Li1 Mo1 N3 Sr1 [Pna2₁, No. 33]; DFT (r2SCAN); theoretical VBM–CBM gap: 2.76 eV